Calculated properties

compound, symmetry, functional, density of states within about 0.4 eV of the Fermi level [states/eV per atom]
Cu₁₄ZnSn, Amm2, BEEF-vdW, 0.297
Au₉AgIn₂, P4/mmm, DFT-PBEsol, 0.315